Calculated properties

r²SCAN gives BiCuO2 (C2/m, monoclinic) a stiffness matrix element C44 of 17.0 GPa, a stiffness matrix element C55 of 19.3 GPa, a stiffness matrix element C66 of 6.8 GPa, a stiffness matrix element C15 of 12.7 GPa, a stiffness matrix element C25 of 7.9 GPa and a stiffness matrix element C35 of -1.0 GPa.

r²SCAN gives Rh5Zn6Ga (Immm) a real part of the dielectric function at 633 nm of -4.6 and an ε″(633 nm) of 22.

r²SCAN gives TiNbFe2 (P4/mmm, tetragonal) a magnetization M of 0.34 Bohr magnetons per atom.

r²SCAN+U predicts that AgMnVCl6 (P-31c, trigonal) has a Cl quadrupolar coupling constant CQ (absolute value) of 19.1 MHz and a highest nuclear quadrupole resonance frequency of chlorine of 10.2 MHz.